r2SCAN-D4//ωB97X-D3(BJ) run on the gas-phase dissociative ionization e⁻ + BeO → Be + O⁺ + 2 e⁻ (remark: not checked against measurements) finished: thermochemical threshold energy at 0 K = 18.41 eV
B2GP-PLYP-D3(BJ)//ωB97X-D3(BJ) run on electron-attachment-induced fragmentation of vapor-phase ReI5 into ReI4⁻ and neutral I (remark: not checked against measurements) finished: thermochemical threshold energy at 0 K = -1.25 eV